DFT results

## AgCl [P6₃mc], (101̄0) facet, 3.6 Å thick film
RPBE+D3 results
remark: doubtful: it includes the strain energy of another functional's geometry
surface energy per unit area: 0.31 J/m²